Simulation summary

At the PBEsol (partly with r2SCAN force constants) + T-matrix level, Si-site Ta (Ta_Si) in 4H-carborundum (4H polytype, quasi-cubic (k) Si site, charge +1) (remark: not checked against measurements; the defect's scattering is probably a little low; a weak resonance can come from the cell's size; from a small supercell, whose images affect the defect strongly) shows a phonon frequency at the scattering resonance of 3.4 THz.